First-principles data

r2SCAN gives IrN [F-43m] a reflectance at 589 nm of 69.08 %. LAK gives SrCaFePbO6 [No. 216] a reflectance at 589 nm of 11.84 %, a refractive index at 589 nm of 1.862, an extinction coefficient at 589 nm of 0.507, a refractive index at 193 nm of 2.005 and an extinction coefficient at 193 nm of 0.649. PBEsol gives Pb4SSe2Te [No. 69] a reflectance at 589 nm of 61.64 %, a refractive index at 589 nm of 5.972, a refractive index at 193 nm of 1.346 and an extinction coefficient at 193 nm of 1.382. PBEsol gives PbNiBiF [No. 129] (+1.5% uniaxial strain along [001], other dimensions held) a reflectance at 589 nm of 48.78 %, a refractive index at 589 nm of 2.787, an extinction coefficient at 589 nm of 2.724, a refractive index at 193 nm of 0.963 and an extinction coefficient at 193 nm of 1.825. RS-DDH predicts that Al5P2As3 [I-4m2] (at 1 GPa) has a reflectance at 589 nm of 23.93 %, a refractive index at 589 nm of 2.916, an extinction coefficient at 589 nm of 0.000, a refractive index at 193 nm of 2.077 and an extinction coefficient at 193 nm of 3.062. r2SCAN gives Ni2SnSb [No. 187] a reflectance at 589 nm of 52.92 %, a refractive index at 589 nm of 2.624, an extinction coefficient at 589 nm of 3.026, a refractive index at 193 nm of 1.112 and an extinction coefficient at 193 nm of 2.110. AM05 gives Hf3Pb [Pm-3m] a reflectance at 589 nm of 48.61 %, a refractive index at 589 nm of 3.168, an extinction coefficient at 589 nm of 2.700, a refractive index at 193 nm of 1.405 and an extinction coefficient at 193 nm of 2.754. mBEEF gives LaCuCoP2 [No. 119] (remark: doubtful: it relaxed to a cell whose proportions differ from the given one's by over 8%) a reflectance at 589 nm of 41.02 %, a refractive index at 589 nm of 2.591, an extinction coefficient at 589 nm of 2.163, a refractive index at 193 nm of 1.828 and an extinction coefficient at 193 nm of 1.879. r2SCAN gives SrCaFeGeO6 [No. 216] (on the lattice of SrCaFeSnO6) a reflectance at 589 nm of 29.42 %, a refractive index at 589 nm of 2.424, an extinction coefficient at 589 nm of 1.419, a refractive index at 193 nm of 1.716 and an extinction coefficient at 193 nm of 0.536. LDA predicts that ZrCuGe [No. 129] has a reflectance at 589 nm of 51.11 %, a refractive index at 589 nm of 3.750, an extinction coefficient at 589 nm of 2.849, a refractive index at 193 nm of 1.759 and an extinction coefficient at 193 nm of 2.603. PBEsol gives InAlNSb [No. 156] a reflectance at 589 nm of 27.51 %, a refractive index at 589 nm of 3.177, an extinction coefficient at 589 nm of 0.287, a refractive index at 193 nm of 1.291 and an extinction coefficient at 193 nm of 2.345. TM gives MgIn2Te4 [No. 97] (at 4 GPa) a reflectance at 589 nm of 47.57 %, a refractive index at 589 nm of 4.733, an extinction coefficient at 589 nm of 1.801, a refractive index at 193 nm of 1.221 and an extinction coefficient at 193 nm of 2.399. r2SCAN+D3(BJ) predicts that GaP5 [No. 9] (at 6 GPa) has a reflectance at 589 nm of 53.59 %, a refractive index at 589 nm of 4.744, an extinction coefficient at 589 nm of 2.810, a refractive index at 193 nm of 1.441 and an extinction coefficient at 193 nm of 2.848. r2SCAN predicts that Mo2Si [P-62m] (on the lattice of Fe2Si) has a reflectance at 589 nm of 57.77 %, a refractive index at 589 nm of 5.182, an extinction coefficient at 589 nm of 3.296, a refractive index at 193 nm of 1.716 and an extinction coefficient at 193 nm of 2.951. In the lab, unstrained MgSiO3 (clinoenstatite) shows a refractive index of 1.654 (at 589 nm, single listed index). PBEsol gives post-perovskite MgSiO3 (-3% biaxial strain in the (001) plane) a reflectance at 589 nm of 8.887 %, a refractive index at 589 nm of 1.849, an extinction coefficient at 589 nm of 0.000, a refractive index at 193 nm of 2.094 and an extinction coefficient at 193 nm of 0.089. PBEsol predicts that Ta3Ni5 [No. 65] has a reflectance at 589 nm of 59.94 %, a refractive index at 589 nm of 3.752, an extinction coefficient at 589 nm of 3.858, a refractive index at 193 nm of 1.246 and an extinction coefficient at 193 nm of 2.642. optB86b-vdW gives Y2Zn17 [R-3m] a reflectance at 589 nm of 66.14 %, a refractive index at 589 nm of 4.247, an extinction coefficient at 589 nm of 4.758, a refractive index at 193 nm of 0.398 and an extinction coefficient at 193 nm of 2.046. OFR2 gives Zr3Pd3Al2Ga [Amm2] (Amm2 order with 33% unlike pairs) a reflectance at 589 nm of 59.26 %, a refractive index at 589 nm of 3.479, an extinction coefficient at 589 nm of 3.754, a refractive index at 193 nm of 1.375 and an extinction coefficient at 193 nm of 1.988. PBEsol gives pyrochlore Bi2Ir2O7 (+1.5% biaxial strain in the (111) plane, other dimensions held) a reflectance at 589 nm of 19.17 %, a refractive index at 589 nm of 2.497, an extinction coefficient at 589 nm of 0.358, a refractive index at 193 nm of 1.690 and an extinction coefficient at 193 nm of 1.624. r2SCAN gives Bi2VAlO6 [No. 123] a reflectance at 589 nm of 17.13 %, a refractive index at 589 nm of 2.371, an extinction coefficient at 589 nm of 0.286, a refractive index at 193 nm of 2.244 and an extinction coefficient at 193 nm of 2.180. r2SCAN predicts that CrCo2PdN [P4/mmm] (+0.8% uniaxial strain along [001]) has a reflectance at 589 nm of 52.15 %, a refractive index at 589 nm of 2.974, an extinction coefficient at 589 nm of 3.011, a refractive index at 193 nm of 1.437 and an extinction coefficient at 193 nm of 1.772. r2SCAN gives CsAgBr2I [No. 139] a reflectance at 589 nm of 19.69 %, a refractive index at 589 nm of 0.706, an extinction coefficient at 589 nm of 0.779, a refractive index at 193 nm of 2.149 and an extinction coefficient at 193 nm of 0.567. In the lab, unstrained Cr (Im-3m) shows a refractive index of 3.2112 (at 589.29 nm). TPSS gives bcc Cr (+0.5% biaxial strain in the (001) plane) a reflectance at 589 nm of 65.17 %, a refractive index at 589 nm of 4.714, an extinction coefficient at 589 nm of 4.635, a refractive index at 193 nm of 0.851 and an extinction coefficient at 193 nm of 1.909. r2SCAN gives MgPd3Cu2 [No. 164] (+4.5% biaxial strain in the (10-10) plane, other dimensions held) a reflectance at 589 nm of 61.36 %, a refractive index at 589 nm of 2.207, an extinction coefficient at 589 nm of 3.544, a refractive index at 193 nm of 0.985 and an extinction coefficient at 193 nm of 1.284.